At the MACE-MPA-0 (machine-learned potential) level, VCr8 (I4/mmm) shows a heat of formation of 0.0 eV atom⁻¹.
According to r2SCAN, tetragonal TiTaNb(100) surface (I4mm, #107) (6.5 Å thick) (remark: doubtful: the cells may differ in a second way, such as a distortion that only some of them made, so their differences needn't come from the stated change) has an average nearest-neighbour interatomic distance of 2.757 Å, a film thickness (nucleus to nucleus) of 4.810 Å and a shortest interatomic distance d_min of 2.721 Å.
According to HSE06, tetragonal Rb₂NiBr₅(100) surface (I4mm, #107) (11.1 Å thick) has a calculated band-gap energy of 1.0 eV.
According to SevenNet-0+D3(BJ) (machine-learned potential), a substitutional tin impurity at the boron site (site 5 of 5) in orthorhombic magnesium heptaboride (MgB₇) (Imma, #74) (1 out of 56) has a substitution energy of 3.5 eV.
At the r²SCAN+rVV10 level, trigonal TiMo₃Se₄Te₄ (P3m1, #156) shows an a-axis length of 3.468 Å and a cell parameter along the c axis of 27.01 Å.
At the r²SCAN+D3(BJ)-ATM level, Au substituting for Sn in Ruddlesden-Popper Ba2SnO4 (I4/mmm) (1 in 5) shows a total magnetic moment per cell of 1 Bohr magnetons and a highest spin moment of any atom of 0.404 Bohr magnetons.
At the MACE-MPA-0 (machine-learned potential) level, triclinic Ta₃W₂Mo₂(010) surface (P1̄, #2) (11.9 Å thick) shows an E_surf of 3.2 J m⁻².
According to vdW-DF-cx, the (001) surface of ScNi8P2 (C2/m) (20.2 Å film) has a WF of 4.5 eV.
At the AM05 level, a substitutional indium impurity at the silicon site in tetragonal YAu₂Si₂ (I4/mmm, #139) (1 out of 10) shows a density of states N(E) averaged over approximately EF ± 0.4 eV of 0.267 states/eV per atom.
At the PBEsol+SOC level, a substitutional beryllium impurity at the lithium site (site 2 of 2) in hexagonal lithium peroxide (1 out of 16) shows a total magnetic moment per cell of 1 Bohr magnetons, a highest spin moment of any atom of 0.372 Bohr magnetons and a magnitude of the largest atomic orbital magnetic moment of 0.002 Bohr magnetons.
At the HSE06 level, Ru5CoAl6 (P4/mmm) shows a density of states N(E) averaged over approximately EF ± 0.4 eV of 0.505 states/eV per atom.
According to PBEsol, a (100) surface slab of tin arsenide (SnAs) (≈8-Å-thick layer) has a density of states N(E) averaged over approximately EF ± 0.2 eV of 0.588 states/eV per atom.
At the r2SCAN level, orthorhombic ordered Sc₀.₅In₀.₂₅Al₀.₂₅N (Cmmm, #65) shows an a-axis length of 6.285 Å, a b lattice parameter of 8.917 Å and a cell parameter along the c axis of 3.124 Å.
At the PBEsol level, trigonal Au₃Bi₅Sb(101̄0) surface (P31m, #157) (17.6 Å thick) shows a WF of 4.1 eV.
According to PBEsol, the (010) surface of Ta5W (Cmmm) (20.8 Å film) has a density of states N(E) averaged over approximately EF ± 0.2 eV of 1.133 states/eV per atom.
At the HISS level, orthorhombic ordered PbSnSe₁.₅Te₀.₅ (Amm2, #38) shows a calculated band-gap energy of 0.6 eV.